Sc₂O₂S (P-3m1) was studied in PET-OMAD-S (machine-learned potential), where its shear modulus (Hill average) equals 75.28 GPa, its Young's modulus (Hill average) equals 192.2 GPa, its elastic constant C11 equals 237.0 GPa, its elastic constant C12 equals 105.2 GPa, its elastic constant C13 equals 93.65 GPa and its elastic constant C33 equals 231.3 GPa.
ScBiS₃ (scandium bismuth sulfide) (P2₁/m) was studied in PBE0, where its shear modulus (Hill average) equals 19.12 GPa, its Young's modulus (Hill average) equals 48.28 GPa, its Poisson's ratio (Hill average) equals 0.262, its longitudinal speed of sound in a polycrystal equals 3.655 km/s, its transverse speed of sound in a polycrystal equals 2.075 km/s and its elastic Debye temperature equals 231.3 K.
Sc₂TiZnN (scandium titanium zinc nitride) (P4/mmm) was studied in PET-OMat-S (machine-learned potential), where its shear modulus (Hill average) equals 84.07 GPa, its Young's modulus (Hill average) equals 203.8 GPa, its elastic constant C11 equals 237.9 GPa, its elastic constant C12 equals 42.89 GPa, its elastic constant C13 equals 61.53 GPa and its elastic constant C33 equals 255.6 GPa.
Ca₂SiSe₂S₂ (Cc) was studied in PET-OMat-S (machine-learned potential), where its shear modulus (Hill average) equals 17.06 GPa, its Young's modulus (Hill average) equals 43.74 GPa, its highest zone-centre vibration of the computed cell equals 517.2 cm⁻¹, its energy of mixing from Ca2SiS4 and Ca2SiSe4 in the Ama2 structure equals -6.858 meV/atom, its Poisson's ratio (Hill average) equals 0.282 and its longitudinal speed of sound in a polycrystal equals 4.240 km/s.
HgZn3SeTe2S (Pm) was studied in GGA-PBEsol, where its shear modulus (Hill average) equals 23.15 GPa, its Young's modulus (Hill average) equals 60.93 GPa, its highest zone-centre vibration of the computed cell equals 289.1 cm⁻¹, its energy of mixing from HgZn3SeTe3 and HgZn3SeS3 in the Pmm2 structure equals 15.54 meV/atom, its Poisson's ratio (Hill average) equals 0.316 and its longitudinal speed of sound in a polycrystal equals 3.720 km/s.
La₅ScIn₂N₂ (lanthanum scandium indium nitride) (I4/mmm) was studied in PET-OMat-S (machine-learned potential), where its shear modulus (Hill average) equals 43.36 GPa, its Young's modulus (Hill average) equals 107.3 GPa, its highest zone-centre vibration of the computed cell equals 375.8 cm⁻¹, its Poisson's ratio (Hill average) equals 0.237, its longitudinal speed of sound in a polycrystal equals 4.406 km/s and its transverse speed of sound in a polycrystal equals 2.587 km/s.
TaV2Mo5 (I4/mmm) was studied in PET-OMat-S (machine-learned potential), where its shear modulus (Hill average) equals 75.04 GPa, its Young's modulus (Hill average) equals 202.8 GPa, its elastic constant C11 equals 365.4 GPa, its elastic constant C12 equals 156.0 GPa, its elastic constant C13 equals 157.6 GPa and its elastic constant C33 equals 368.8 GPa.
Within GGA-PBEsol, Hg₂AgAlS₄ (mercury silver aluminum sulfide) (I-42m) is found to have a shear modulus (Hill average) of 17.96 GPa, a Young's modulus (Hill average) of 49.42 GPa, an elastic constant C11 of 82.73 GPa, an elastic constant C12 of 59.72 GPa and an elastic constant C13 of 59.07 GPa.
Ti₃MoN₂ (titanium molybdenum nitride) (Imm2) was studied in GGA-PBEsol, where its shear modulus (Hill average) equals 88.51 GPa, its Young's modulus (Hill average) equals 231.8 GPa, its Drude plasma energy (mean over directions) equals 3.068 eV, its resistivity times mean free path, ρλ (mean over directions) equals 14.47 10⁻¹⁶ Ω m², its Poisson's ratio (Hill average) equals 0.309 and its longitudinal speed of sound in a polycrystal equals 7.264 km/s.
Within PET-OMAD-S (machine-learned potential), HgF₂ (mercury fluoride) (Fm-3m) is found to have a shear modulus (Hill average) of 6.97 GPa, a Young's modulus (Hill average) of 20.46 GPa, an elastic constant C11 of 143.8 GPa, an elastic constant C12 of 85.25 GPa, an elastic constant C44 of 1.00 GPa and a Poisson's ratio (Hill average) of 0.468.
Within GGA-PBEsol, In2PSb (Cm) is found to have a shear modulus (Hill average) of 25.14 GPa, a Young's modulus (Hill average) of 65.03 GPa, a highest zone-centre vibration of the computed cell of 308.1 cm⁻¹, a Poisson's ratio (Hill average) of 0.294, a Vickers hardness (empirical estimate) of 3.795 GPa and a longitudinal speed of sound in a polycrystal of 4.011 km/s.
MnHfF₆ (manganese hafnium fluoride) (P-1) was studied in PET-OMat-S (machine-learned potential), where its shear modulus (Hill average) equals 26.29 GPa, its Young's modulus (Hill average) equals 69.03 GPa, its highest zone-centre vibration of the computed cell equals 636.9 cm⁻¹, its Poisson's ratio (Hill average) equals 0.313, its longitudinal speed of sound in a polycrystal equals 4.876 km/s and its transverse speed of sound in a polycrystal equals 2.545 km/s.
Within r²SCAN, PbSi5 (Imm2) is found to have a shear modulus (Hill average) of 53.67 GPa, a Young's modulus (Hill average) of 131.2 GPa, a Poisson's ratio (Hill average) of 0.223, a longitudinal speed of sound in a polycrystal of 5.961 km/s, a transverse speed of sound in a polycrystal of 3.560 km/s and an elastic Debye temperature of 414.2 K.
Within PET-OMAD-S+D3(BJ) (machine-learned potential), InGeAsS (P3m1) is found to have a shear modulus (Hill average) of 23.47 GPa, a Young's modulus (Hill average) of 58.41 GPa, an elastic constant C11 of 95.13 GPa, an elastic constant C12 of 23.69 GPa, an elastic constant C13 of 20.83 GPa and an elastic constant C33 of 44.43 GPa.
the Mg-Sc-Cu compound MgScCu (I4mm) was studied in PET-OMat-S (machine-learned potential), where its shear modulus (Hill average) equals 31.52 GPa, its Young's modulus (Hill average) equals 80.11 GPa, its elastic constant C11 equals 93.43 GPa, its elastic constant C12 equals 34.55 GPa, its elastic constant C13 equals 47.37 GPa and its elastic constant C33 equals 78.58 GPa.
Within GGA-PBEsol, Rb5NaSOTe (P4mm) is found to have a shear modulus (Hill average) of 2.78 GPa, a Young's modulus (Hill average) of 7.84 GPa, a highest zone-centre vibration of the computed cell of 413.4 cm⁻¹, an energy of mixing from Rb5NaO2Te and Rb5NaS2Te in the P4/mmm structure of 4.713 meV/atom and a Poisson's ratio (Hill average) of 0.408.